Simulation summary

Compound, Symmetry, System, Theory, Surface formation energy [J/m2], observed
YbMg2Bi2, "P-3m1, #164", "(0001) face, Mg-terminated, with Bi beneath", r2SCAN+rVV10, 0.7, -
NaCuZr2F11, "P-1, #2", "(010) face, terminated by half a plane of CuF2, with F beneath", r2SCAN meta-GGA, 0.5, -
SiO2, C2/m, "(010) surface, ending in O over 2 Si", r2SCAN meta-GGA, 0.7, "SiO2 (amorphous): mean surface energy = 0.259 J/m² (296 K, heat of solution)"
Ti2MoSn, P4/mmm, "(100) surface, ending in half a plane of MoSn over 2 Ti", r2SCAN meta-GGA, 2.1, -
Rh2O3(II)-type alumina, -, "(101) face, O-terminated, with Al beneath", r2SCAN meta-GGA, 2.0, Al2O3 (phase not stated): mean surface energy = 0.905 J/m² (polycrystal)
La2O(CN2)2, "C2/c, #15", "(20-1) face, La-terminated, with N beneath", r2SCAN meta-GGA, 0.7, -
AgMo3O6(PO4)2, "P21/m, #11", "(10-1) face, O-terminated, with MoO3 beneath", r2SCAN+U, 0.5, -
Na2CuF4, "P21/c, #14", "(10-2) face, Na-terminated, with F beneath", r2SCAN meta-GGA, 0.3, -
Pd5S2, "C2/c, #15", "(20-1) face, S-terminated, with Pd beneath", r2SCAN meta-GGA, 0.7, -
Co3Pt5, P4/mmm, "(104) surface, ending in Co3Pt5 over Co3Pt5", r2SCAN meta-GGA, 1.8, -
Sb2Se3, P21/c, "(010) surface, ending in Se over Se and 2 Sb", r2SCAN+rVV10, 0.2, -
LiPrGe2, "Pnma, #62", "(001) face, Ge-terminated, with Li beneath", r2SCAN meta-GGA, 1.1, -